Computed values

| compound | system | theory | remark | ΔG⦵ at 25 °C [kJ/mol] |
|---|---|---|---|---|
| octahedral-to-trigonal-bipyramidal conversion [Sb(OH)$_5$(H$_2$O)] → [Sb(OH)$_5$] in water (both S = 0) | stoichiometry completed with H₂O(l) | PBE0-D3(BJ)/SMD//B3LYP-D4 with no outer waters | not checked against measurements | 10.1 |
| aqueous conversion of [CoF4(H2O)2]⁻ (octahedral, singlet) to [CoF4(H2O)]⁻ (trigonal bipyramidal, quintet) | stoichiometry completed with H₂O(l) | PBE0-D3(BJ)/SMD//B3LYP-D4 with no outer waters | not checked against measurements | -58.7 |
| the aqueous conversion of [Hg(C2H7NO)(H2O)3]²⁺ (roughly trigonal bipyramidal, singlet, ligand bound by 1 alcohol OH and 1 amine N, protonated at coordinated alcohol O) to [Hg(C2H7NO)(H2O)2]²⁺ (seesaw, singlet, ligand bound by 1 alcohol OH and 1 amine N, protonated at coordinated alcohol O) | balanced by liquid water; ligand, in any protonation state: ethanolamine | LC-ωPBE-D3(BJ)/SMD//B3LYP-D4 with no outer waters | not checked against measurements | -4.5 |
| the aqueous conversion of [In(C9H6NO)(H2O)4]²⁺ (octahedral, singlet, ligand bound by 1 phenolic O and 1 ring N) to [In(C9H7NO)(OH)(H2O)4]²⁺ (octahedral, singlet, ligand bound by 1 phenolic O, protonated at ring N) | balanced by liquid water; ligand, in any protonation state: 8-hydroxyquinolinate | LC-ωPBE-D3(BJ)/SMD//B3LYP-D4 with no outer waters | not checked against measurements; a structure keeps a stray imaginary mode | 34.4 |
| the aqueous conversion of [Co(C3H6NO2)(H2O)4]⁺ (octahedral, quartet, ligand bound by 1 amine N and 1 carboxyl O) to [Co(C3H6NO2)(H2O)3]⁺ (trigonal bipyramidal, quartet, ligand bound by 1 amine N and 1 carboxyl O) | balanced by liquid water; ligand, in any protonation state: β-alaninate | LC-ωPBE-D3(BJ)/SMD//B3LYP-D4 with no outer waters | not checked against measurements | 10.9 |
| aqueous conversion of [CuBr(H2O)4]⁺ (square pyramidal, doublet) to [CuBr(H2O)3]⁺ (square planar, doublet) | stoichiometry completed with H₂O(l) | PBE0-D3(BJ)/SMD//B3LYP-D4 with no outer waters | not checked against measurements | 13.7 |
| aqueous conversion of [TeO2F(OH)3]²⁻ (octahedral, singlet) to [TeO3F(OH)]²⁻ (trigonal bipyramidal, singlet) | stoichiometry completed with H₂O(l) | ωB97M-V/SMD//B3LYP-D4 with no outer waters | not checked against measurements | 1.4 |
| aqueous conversion of [Sb(OH)(H2O)4]²⁺ (distorted square pyramidal, singlet) to [Sb(OH)(H2O)3]²⁺ (seesaw, singlet) | stoichiometry completed with H₂O(l) | ωB97M-V/SMD//B3LYP-D4 with no outer waters | not checked against measurements | 6.7 |